DFT results

## amorphous In-Ga oxide (In:Ga = 1:5), H atom (of a hydroxyl; nearest O at 0.964 and 2.30 Å; its O has Ga at 1.97 Å (which has 5 O), Ga at 2.09 Å (5 O), Ga at 2.25 Å (5 O)) at interstitial H (charge -1; as a hydroxyl; nearest metals Ga at 2.6 Å, Ga at 2.6 Å, Ga at 2.8 Å, Ga at 2.8 Å and In at 3.0 Å)
LAK on r2SCAN geometries results
remark: such values missed their lab check, which had only other elements; a learned potential made the glass; the structure isn't a minimum in HSE06; metals trap two of the electrons, and in HSE06 such forms are almost never as stable as charge +1; includes a lasting rearrangement of the glass
²H quadrupole coupling constant C_Q: 0.299 MHz
η (EFG): 0.03